First-principles data

According to r²SCAN, a random alloy of Ta0.5Cr1.5AlC [P63/mmc] has an average Ta–C bond length of 2.11 Å and an average Cr–C bond length of 2.02 Å.
At the r²SCAN level, a random mixed crystal of Fe0.25Ga0.75P [F-43m, no. 216] shows an average Ga–P bond length of 2.36 Å and an average Fe–P bond length of 2.33 Å.
At the r²SCAN level, a random mixed crystal of GaAs0.893P0.107 [P63mc, no. 186] shows an average Ga–P bond length of 2.39 Å and an average Ga–As bond length of 2.45 Å.
At the r2SCAN+rVV10 level, a random mixed crystal of AlAs0.509Sb0.491 [F-43m, no. 216] shows an average Al–Sb bond length of 2.64 Å and an average Al–As bond length of 2.48 Å.